## Si dangling bond back-bonded to two Si and one O near the Al2O3/Si(001) interface, 0.6 Å into the Si from interface 1, the upper (001) face of Si against Al2O3, total charge 0, reaction: Si• + H2S → Si-SH + H
r2SCAN meta-GGA results
remark: one path at one site in one model; the bonds that change differ from those named; the released atom ends up bonded, not free; only one step of a longer route, starting from an intermediate; not checked against measurements
energy of the transition state relative to the neutral dangling bond alone and H2S in the gas: 0.97 eV
energy of the final state relative to the neutral dangling bond alone and H2S in the gas: 0.72 eV